{"formula": "[TeO₂F₃(OH)]²⁻ in aqueous solution", "case": "octahedral, singlet", "xc": "B3LYP-D4/C-PCM with no outer waters", "shortest bond length from Te to F [Å]": 2.014, "longest bond length from Te to F [Å]": 2.030, "bond length from Te to oxo [Å]": 1.855, "bond length from Te to hydroxide [Å]": 2.003}